DFT results

PET-OMat-S+D3(BJ) (machine-learned potential) run on GeHfSn₄N₈ (space group No. 6) (remark: doubtful: the cell and its end members may not have kept one structure) finished: energy of mixing from GeSn5N8 and GeHf5N8 in the Pm structure = 21.60 meV/atom